Calculated properties

crystal; symmetry; theory; magnetic ions' share of the states at the poorer edge of the gap by DMFT, taken as 0 if there is no gap or a wide band sets it [%]
Hf6Nb2Mn11; R-3m, No. 166; r2SCAN+DMFT at 600 K with a fixed double counting; 0.00